bare Ru(0001) surface, bis(ethylcyclopentadienyl)ruthenium adsorbed on a full inhibitor layer of trichloro(propyl)silane (bound by Si(nPr)Cl3 → SiC3H7Cl* + 2 Cl*; 1.3 per nm²), less one molecule per cell,, 1.57 nm² supercell, gas pressure 10 Pa / transition-state theory on optB88-vdW//r²SCAN+rVV10 (remark: not checked against measurements; with estimated vibrations) / log10 of the equilibrium fractional coverage by the intact molecule, ignoring reactions (250 °C): 0.0
amorphous MoO3 with 4.1 OH per nm² (a model of molybdenum's native oxide), tricarbonyl(trimethylenemethane)ruthenium adsorbed on a full inhibitor layer of 3-hexyne (bound by hexyne + H* → C6H11*; 2.7 per nm²), less one molecule per cell,, 1.46 nm² cell, gas at 10 Pa / transition-state theory on r²SCAN+rVV10 (remark: not checked against measurements; one patch of a glass that a learned potential made; with estimated vibrations) / log10 of the equilibrium fractional coverage by the intact molecule, ignoring reactions (250 °C): -6.8
hydroxylated ($\bar{1}$11) surface of monoclinic ZrO$_2$, with 4.5 bridging OH groups per nm², acetic acid adsorbed, 1.33 nm² supercell, gas pressure 10 Pa / transition-state theory on rev-vdW-DF2//r²SCAN+rVV10 (remark: not checked against measurements; includes a rearrangement of the surface) / log10 of the equilibrium fractional coverage by the intact molecule, ignoring reactions (250 °C): -0.2
clean (001) surface of C54-TiSi$_2$, tricarbonyl(trimethylenemethane)ruthenium adsorbed on a full inhibitor layer of bis(dimethylamino)dimethylsilane (bound by SiMe2(NMe2)2 → SiC4H12N* + C2H6N*; 1.3 per nm²), less one molecule per cell,, 1.57 nm² supercell, gas pressure 10 Pa / transition-state theory on r²SCAN+rVV10 (remark: not checked against measurements; the slab has a lower form; with estimated vibrations) / log10 of the equilibrium fractional coverage by the intact molecule, ignoring reactions (250 °C): 0.0
bare Pt(111) surface, MoCl5 adsorbed on a full inhibitor layer of (dimethylamino)trimethylsilane (bound by SiMe3(NMe2) → SiC5H14N* + ½ H2; 1.8 per nm²), 1.67 nm² supercell, gas pressure 10 Pa / transition-state theory on optB88-vdW//r²SCAN+rVV10 (remark: not checked against measurements; its electronic state is in doubt; the inhibitors move aside, over an unknown barrier; with estimated vibrations) / log10 of the equilibrium fractional coverage by the intact molecule, ignoring reactions (400 °C): -2.5
methylated amorphous SiO2 (a model of SiOCH), with 2.8 Si-CH3 and 1.4 OH per nm², bis(ethylcyclopentadienyl)ruthenium adsorbed on a full inhibitor layer of (tert-butyl)(dimethylamino)dimethylsilane (bound by SiMe2(tBu)(NMe2) + H* → SiC6H15* + C2H7N; 0.7 per nm²), 1.45 nm² cell, gas at 10 Pa / transition-state theory on r²SCAN+rVV10 (remark: not checked against measurements; one patch of a glass that a learned potential made; the slab may have a lower form; with estimated vibrations) / log10 of the equilibrium fractional coverage by the intact molecule, ignoring reactions (250 °C): -7.4
Cu$_2$O(100) with 5.6 bridging OH per 100 Å² (model for the native oxide on copper), MoCl5 adsorbed on a full inhibitor layer of butanethiol (bound by BuSH + OH* → C4H9S* + H2O; 5.6 per nm²), 1.43 nm² supercell, gas pressure 10 Pa / transition-state theory on optB88-vdW//r²SCAN+rVV10 (remark: not checked against measurements; the adsorbed precursor is ionized, so this holds only at about one per cell; with estimated vibrations) / log10 of the equilibrium fractional coverage by the intact molecule, ignoring reactions (400 °C): -6.2
bare W(110), triethylaluminium adsorbed on a full inhibitor layer of (dimethylamino)trimethylsilane (bound by SiMe3(NMe2) → SiC5H14N* + ½ H2; 2.0 per nm²), 1.48 nm² cell, gas at 10 Pa / transition-state theory on optB88-vdW//r²SCAN+rVV10 (remark: not checked against measurements; with estimated vibrations) / log10 of the equilibrium fractional coverage by the intact molecule, ignoring reactions (250 °C): -6.9
a-HfO$_2$ slab with 6.7 surface OH per nm², benzenethiol adsorbed, 1.19 nm² supercell, gas pressure 10 Pa / transition-state theory on r²SCAN+rVV10 (remark: not checked against measurements; one patch of a glass that a learned potential made) / log10 of the equilibrium fractional coverage by the intact molecule, ignoring reactions (250 °C): -4.2
bare Cu(111) surface, RuO4 adsorbed on a full inhibitor layer of hexafluoroacetylacetone (enol) (bound by Hhfac → C5HO2F6* + ½ H2; 2.7 per nm²), 1.48 nm² supercell, gas pressure 10 Pa / transition-state theory on optB88-vdW//r²SCAN+rVV10 (remark: not checked against measurements; the inhibitors move aside, over an unknown barrier; with estimated vibrations) / log10 of the equilibrium fractional coverage by the intact molecule, ignoring reactions (250 °C): 0.0
bare TiN(100) surface, dichlorobis(cyclopentadienyl)hafnium adsorbed, 1.16 nm² supercell, gas pressure 10 Pa / transition-state theory on r²SCAN+rVV10 (remark: not checked against measurements) / log10 of the equilibrium fractional coverage by the intact molecule, ignoring reactions (250 °C): -1.3
β-Si3N4(0001) with 6.0 OH and 6.0 NH per nm², carrying the product of O-H* + MoF6 → O-MoF5* + HF, H2 adsorbed, 1.50 nm² cell, gas at 10 Pa / transition-state theory on optB88-vdW//r²SCAN+rVV10 (remark: not checked against measurements; the slab has a lower form) / log10 of the equilibrium fractional coverage by the intact molecule, ignoring reactions (250 °C): -7.6
AlN(0001) with 3/4 ML NH$_2$ and 1/4 ML NH$_3$ on the top-layer Al atoms, 3-hexyne adsorbed, 1.00 nm² supercell, gas pressure 10 Pa / transition-state theory on HSE06-D3(BJ)//r²SCAN+rVV10 (remark: not checked against measurements; the polar slab has an unscreened field) / log10 of the equilibrium fractional coverage by the intact molecule, ignoring reactions (250 °C): -8.1
Si$_{0.5}$Ge$_{0.5}$(100)-2×1 surface with one hydrogen atom bonded to each end of every dimer, BCl3 adsorbed, 1.22 nm² supercell, gas pressure 10 Pa / transition-state theory on optB88-vdW//r²SCAN+rVV10 (remark: not checked against measurements; one random arrangement of the alloy) / log10 of the equilibrium fractional coverage by the intact molecule, ignoring reactions (250 °C): -8.4
amorphous Ta2O5 with 4.7 OH per nm², HfCl4 adsorbed on a full inhibitor layer of ethanol (bound by EtOH + OH* → C2H5O* + H2O; 4.7 per nm²), 1.27 nm² cell, gas at 10 Pa / transition-state theory on rev-vdW-DF2//r²SCAN+rVV10 (remark: not checked against measurements; one patch of a glass that a learned potential made; the slab has a lower form; with estimated vibrations) / log10 of the equilibrium fractional coverage by the intact molecule, ignoring reactions (250 °C): -9.8
OH-terminated a-Al$_2$O$_3$ (7.2 groups/nm²) following O–H* + Mo[NC(CH3)3]2[N(CH3)2]2(g) → O–Mo[NC(CH3)3]2[N(CH3)2]* + HN(CH3)2(g), H2 adsorbed, 2.22 nm² supercell, gas pressure 10 Pa / transition-state theory on HSE06-D3(BJ)//r²SCAN+rVV10 (remark: not checked against measurements; one patch of a glass that a learned potential made; the precursor's own reaction is doubtful; the slab has a lower form) / log10 of the equilibrium fractional coverage by the intact molecule, ignoring reactions (250 °C): -7.7